Simulation summary

compound, space group, theory, bulk modulus B [GPa], observed
Mo2C, Pnnm, r2SCAN, 307, Mo2C (phase not stated): bulk modulus 307 GPa